DFT results

formula & space group & functional & remark & result \\
\hline
Mg4Pd2Cu & R-3m & r²SCAN & - & plasma frequency 6.28 eV; rms Fermi velocity 8.53 ×10⁵ m/s; resistivity times mean free path 11.0 ×10⁻¹⁶ Ω m²; lowest plasma frequency 5.93 eV; highest plasma frequency 6.44 eV; resistivity times mean free path along best axis 10.7 ×10⁻¹⁶ Ω m² \\
SrRhPdP2 & I-4m2 & r²SCAN & - & unscreened plasma energy of free electrons 3.62 eV; least unscreened plasma energy over polarisations 2.87 eV; lowest plasmon 15.82 eV; plasmonic quality −ε1/ε2 at 633 nm 0.07; sunlight absorbed by an opaque piece 49 %; daylight through a 10 nm film 40 % \\
YAg2Ga2 & I4/mmm & r²SCAN & - & mean Bader basin volume (Y) 17.2 Å³; mean Bader basin volume (Ag) 20.9 Å³; mean Bader basin volume (Ga) 19.3 Å³ \\
LaNi5Ga2 & Immm & r²SCAN & - & nearest neighbours (Ni–Ga) 2.29 Å; nearest neighbours (La–Ni) 3.07 Å \\
NaCaGeO3(OH) & P21 & HSE06 & - & theoretical least direct gap 5.64 eV; theoretical band gap with spin-orbit coupling 5.64 eV \\
SrAl2SnSi & P3m1 & r²SCAN & - & permittivity at 633 nm (ε1) 20; permittivity at 633 nm (ε2) 12 \\
CsK2Ca2Cl7 & I4/mmm & r2SCAN+rVV10 & - & formation energy -2.6 eV per atom \\
CeTh5N6 & C2/m & r²SCAN & - & formation energy -1.7 eV per atom \\
C9H18AgClN6S3 & R3c & r2SCAN+rVV10 shifted to the HSE06 gap & - & refractive index at long wavelengths 1.82; electronic permittivity 3.33; refractive index at 589 nm 1.87; birefringence at long wavelengths 0.011; birefringence at 589 nm 0.012; Abbe number 28 \\
Y2CrC2 & C2/m & r²SCAN & metallic, and in good metals electrons carry most of the heat & bulk over shear modulus 1.62; longitudinal sound speed 6.23 km/s; transverse sound speed 3.63 km/s; mean sound speed 4.02 km/s; Debye temperature 472 K; minimum lattice thermal conductivity 1.2 W/(m K) \\
Sc4AuC2As & P-6m2 & r²SCAN & - & interband ε2 (3 eV) 9.7; interband ε2 (5 eV) 7.3 \\
ScPd2Au8 & C2/m & r²SCAN & - & mean Bader basin volume (Sc) 9.9 Å³; mean Bader basin volume (Pd) 15.6 Å³; mean Bader basin volume (Au) 18.4 Å³ \\
SrCaCuSi3 & Fmmm & r²SCAN & - & nearest neighbours (Cu–Si) 2.31 Å; nearest neighbours (Ca–Si) 3.21 Å; nearest neighbours (Sr–Cu) 3.25 Å \\
Sr2AgGaN & P21/m & r²SCAN & - & permittivity at 633 nm (ε1) 2.0; permittivity at 633 nm (ε2) 5.1 \\
Sc6ZnP2S3 & C2/m & r²SCAN & - & nearest neighbours (Sc–S) 2.59 Å; nearest neighbours (Sc–P) 2.60 Å; nearest neighbours (Sc–Zn) 2.67 Å \\
La3SeS2 & P-3m1 & r2SCAN+rVV10 & - & field gradient Vzz (Se) 0.54 ×10²¹ V/m²; field gradient's asymmetry (Se) 0.00; field gradient Vzz (S) -0.13 ×10²¹ V/m²; field gradient's asymmetry (S) 0.00; quadrupole coupling size (S) 0.226 MHz; highest NQR line (S) 0.113 MHz \\